Simulation summary

* Cs2MgI2Br2 (I4/mmm, tetragonal): r²SCAN total magnetic moment per atom 0.00 μB per atom
* Bi4As8O17 (Pc, monoclinic): r²SCAN+rVV10 total magnetic moment per atom 0.00 μB per atom
* As2O5Te (C2/c, monoclinic): r²SCAN volumetric mass density 4.17 g/cm3, energy relative to competing phases 36 meV atom⁻¹, atomization energy per atom 3.93 eV per atom
* Al4C2SeS (I-4): r²SCAN incompressibility 115 GPa
* ZrSn2(001) surface (Fddd, orthorhombic): r²SCAN work function φ 3.98 eV
* FeCo5Ge2(112) surface (P4/mmm, tetragonal): RPBE RPBE-calculated hydrogen adsorption energy ΔE_H* -0.54 eV, adsorption energy of OH calculated with the RPBE functional -0.15 eV, DFT-RPBE adsorption energy of atomic hydrogen minus that of OH -0.39 eV
* Cs4BaCaH8 (P4/nmm): DD-r²SCANH with spin-orbit coupling calculated band gap 3.34 eV
* CsRhAuGe2 (F222, orthorhombic): r²SCAN formation energy from the elements -0.27 eV per atom
* LiVP (P4/nmm): r²SCAN shear modulus G 44 GPa, elastic modulus 109 GPa
* Fe4Sb2O9 (Pbam), (010) surface: r²SCAN surface energy per unit area 0.65 J/m²
* Ba4Al6O12(O2) (I-42m, tetragonal): r²SCAN volume 17.6 Å³ per atom
* Fe2Ge2Si (P4/mmm, tetragonal): r²SCAN calculated band gap 0.00 eV
* CaMgZr12O26 (R-3): r²SCAN+rVV10 total magnetic moment per atom 0.00 μB per atom
* K3TlNbO3F3 (I4mm, tetragonal): DD-r²SCANH with spin-orbit coupling calculated band gap 4.37 eV
* Mn2Co5Si12 (P4/mmm): r²SCAN incompressibility 208 GPa
* MgCdGe2N4 (Pc, monoclinic): HSE06+D3 calculated minimum direct band gap 3.41 eV, calculated fundamental gap including spin–orbit effects 3.17 eV, volumetric mass density 5.81 g/cm3, energy relative to competing phases 19 meV atom⁻¹
* Cs2Ag2TeS (Pmma): HSE06+D3 calculated minimum direct band gap 1.91 eV, calculated fundamental gap including spin–orbit effects 1.72 eV, volumetric mass density 6.04 g/cm3, energy relative to competing phases 27 meV atom⁻¹
* Ba2Si(0001) surface (P-62m, hexagonal): r²SCAN surface energy per unit area 0.50 J/m²
* Y2WN4 (Pnma, orthorhombic): HSE calculated band gap 3.19 eV
* GaAlTe2 (R3m, rhombohedral): HSE06+D3 formation energy from the elements -0.40 eV per atom
* CsIr3O6 (P-31m, trigonal): r²SCAN formation energy from the elements -0.95 eV per atom
* Ti29O14N21 (R-3, rhombohedral): a learned potential, on slabs that it relaxed and DFT didn't average surface energy of the equilibrium crystal shape from slabs relaxed with a machine-learned potential rather than DFT 1.21 J/m², percentage area of the dominant form in the equilibrium habit, from slabs optimised with a machine-learned interatomic potential and not DFT 43 %, flatness of the equilibrium crystal shape from slabs relaxed with a machine-learning potential rather than DFT 2.31, equilibrium morphology elongation (slabs optimised with an ML potential, not with DFT) 1, Wulff shape sphericity (MLIP-relaxed slabs, no DFT relaxation) 0.78
* VSi4 (C222, orthorhombic): r²SCAN, for its lowest face surface energy γ 0.28 J/m², work function Φ 4.53 eV
* Hf2N (I4_1/amd, tetragonal): r²SCAN total magnetic moment per atom 0.00 μB per atom
* AgZn2AlS4(001) surface (I-42m, tetragonal): r²SCAN surface energy per unit area 0.63 J/m²
* Rb2Ag2TeS (Pmma): HSE06+D3 calculated band gap 1.66 eV
* HfO2 (P-3m1, trigonal): r²SCAN volumetric mass density 8.00 g/cm3, atomization energy per atom 7.52 eV per atom [experimental value: HfO2 (phase not stated): density = 10 g/cm³, cohesive energy = 7.98 eV per atom (atomization enthalpy at 298 K, from measured heats, thermochemical cycle)]
* Mg9PtAu6 (Pm-3m, cubic): r²SCAN shear modulus G 29 GPa, elastic modulus 78 GPa
* Rh2TiSn (Pmma, orthorhombic): r²SCAN volume 16.0 Å³ per atom
* YN (P63/mmc): r²SCAN formation energy from the elements -1.85 eV per atom [experimental value: YN (fcc, Fm-3m): formation enthalpy = -71.5 kcal/mol (298 K)]
* Cu2HgSnTeSe3 (Cm), interstitial H: a hydrogen-like model (on r²SCAN+rVV10's band mass) (remark: a hydrogen-like estimate) deepest defect energy level (above the VBM or below the CBM, whichever is closer) 0.01 eV, EC − ED 0.01 eV
* Cu3Au-type MnPt3(221) surface: r²SCAN surface energy per unit area 1.99 J/m²